Q: What does PBE give for HfNb2WO8 [Pmmm] (remark: doubtful: it includes the strain energy of another functional's geometry)?
A: The energy of mixing from HfNb3O8 and HfW3O8 in the Pmmm structure is 6.457 meV/atom.